Simulation summary

- CuPd(110) in contact with layered boron nitride-type BN(0001): r²SCAN+rVV10 spacing 2.95 Å
- Cu3Au(111) in contact with CaCO3(10−14): r²SCAN+rVV10 spacing 2.24 Å
- Pt(001) on WO3(−101) (monoclinic tungsten trioxide structure): r²SCAN+rVV10 spacing 2.12 Å
- Cd(0001) in contact with LaAlO3(10−14): r²SCAN+rVV10 spacing 2.61 Å
- Ag(001) in contact with MgWO4(010): r²SCAN+rVV10 spacing 2.42 Å
- Os(0001) in contact with rock salt-type TaN(110): r²SCAN+rVV10 spacing 2.14 Å
- Na(110) in contact with SnO(001): r²SCAN+rVV10 spacing 3.18 Å
- CuAu(101) in contact with SnO2(110): r²SCAN+rVV10 spacing 1.77 Å
- Ru(0001) in contact with anatase-type TiO2(101): r²SCAN+rVV10 spacing 1.75 Å
- Cu(001) in contact with BaO-ended BaSnO3(001): r²SCAN+rVV10 spacing 2.48 Å
- Pd(001) in contact with TaC(001): r²SCAN+rVV10 spacing 2.18 Å
- Ag(111) in contact with diamond-type C(110): r²SCAN+rVV10 spacing 2.09 Å
- Pt(111) on HfO2(101) (tetragonal zirconia structure): r²SCAN+rVV10 spacing 2.05 Å
- Ni(111) in contact with BaSO4(100): r²SCAN+rVV10 spacing 1.97 Å
- Ba(110) on C(0001) (graphite structure): r²SCAN+rVV10 spacing 2.66 Å
- Al3Sc(111) on NaCl(001) (rock salt structure): r²SCAN+rVV10 spacing 2.92 Å
- Cu(111) in contact with baddeleyite-type ZrO2(−111): r²SCAN+rVV10 spacing 1.72 Å
- Ni(111) on VN(110) (rock salt structure): r²SCAN+rVV10 spacing 1.76 Å
- Zn(0001) in contact with HfSiO4(101): r²SCAN+rVV10 spacing 2.41 Å
- Ru(0001) in contact with LiGaO2(100): r²SCAN+rVV10 spacing 2.02 Å
- Pt3Sn(111) in contact with AlPO4(10−12): r²SCAN+rVV10 spacing 2.26 Å
- Mo(110) in contact with YTaO4(−111): r²SCAN+rVV10 spacing 1.41 Å
- Ca(001) in contact with CaF2(110): r²SCAN+rVV10 spacing 2.02 Å
- Ag(001) on MgF2(110) (rutile structure): r²SCAN+rVV10 spacing 2.21 Å
- Ni(111) in contact with BaO(110): r²SCAN+rVV10 spacing 1.45 Å
- TiN(001) on AlF3(11−20) (rhombohedral trifluoride structure): r²SCAN+rVV10 spacing 2.07 Å
- Sb(0001) in contact with rutile-type GeO2(101): r²SCAN+rVV10 spacing 2.85 Å
- Sr(111) in contact with Al-ended AlB2(0001): r²SCAN+rVV10 spacing 2.79 Å
- Re(0001) in contact with LaGaO3(120): r²SCAN+rVV10 (remark: the interface didn't stay intact) spacing 1.34 Å
- Cu3Au(111) in contact with corundum-type Al2O3(01−12): r²SCAN+rVV10 spacing 2.11 Å
- Cu3Au(111) in contact with zinc blende-type SiC(110): r²SCAN+rVV10 spacing 1.96 Å
- Ni(111) in contact with Sn-ended Zr2SnC(0001): r²SCAN+rVV10 spacing 2.17 Å